DFT results

potassium hexafluoroosmate(V) (space group R-3); the spin-polarised Bethe-Salpeter equation (on G0W0's levels from HSE06); lowest ligand-field (d→d) transition energy in the Bethe-Salpeter approach 4.32 eV
OsNaF6 (space group R-3); the spin-polarised Bethe-Salpeter equation (on G0W0's levels from HSE06); lowest ligand-field (d→d) transition energy in the Bethe-Salpeter approach 4.20 eV